Calculations on the (10-10) surface of Zr3IrRh2Zn3 (P-62m) (12.6 Å film) with HSE06 yield a work function Φ of 3.80 eV.

Calculations on IrPt3 (100) (P4/nmm, no. 129) (t_film = 5.5 Å) with PBEsol yield a work function Φ of 5.68 eV.

With optPBE-vdW, we obtain for Ti4Ta4W3 (100) (C2/m, no. 12) (t_film = 14.4 Å) a work function Φ of 3.70 eV.

With PBEsol, we obtain for the (110) surface of Hf5In3 (P4/mmm) (4.3 Å film) a work function Φ of 4.15 eV.

Calculations on La2NiSn4 (110) (Amm2, no. 38) (t_film = 6.4 Å) with HSE12s yield a work function Φ of 3.79 eV.

With r2SCAN+D3(BJ), we obtain for the (11-20) surface of BaSrPt (P3m1) (8.8 Å film) a work function Φ of 2.54 eV.

Calculations on V3Ru (001) (Cmcm, no. 63) (t_film = 10.4 Å) with PBEsol yield a work function Φ of 4.71 eV.

With r2SCAN, we obtain for PtPS (110) (P213, no. 198) (t_film = 8.2 Å) a work function Φ of 5.31 eV.

With r2SCAN, we obtain for a slab model of the (11-20) surface of CsReCl6 (thickness: approx. 14 Å, indexing: ordered cell, substitution: I for outermost Cl) a work function Φ of 6.30 eV.

Calculations on YPdAuIn (110) (F-43m, no. 216) (t_film = 9.6 Å) with HSE06 yield a work function Φ of 3.55 eV.

Calculations on an atomically thin sheet of Nb3Br8 with r2SCAN+SOC (remark: doubtful) yield a work function Φ of 4.51 eV.

With r2SCAN, we obtain for the (100) surface of Ag2Al (C2/c) (3.5 Å film) a work function Φ of 4.33 eV.